Computed values

Task: estimate the PBE result for the (010) brookite TiO2 surface in Pbca (4.6 Å film).
Answer: theoretical smallest direct gap 3.349 eV
Measurements on bulk TiO2 (brookite, Pbca) find a band gap of 3.2 eV.

Task: estimate the SCAN result for the (110) rock salt BaSe surface in Fm-3m (6.9 Å film).
Answer: theoretical smallest direct gap 1.423 eV
In experiments on bulk BaSe (NaCl type, Fm-3m), the smallest direct gap is 3.66 eV (single crystal, 2 K, direct gap at X point).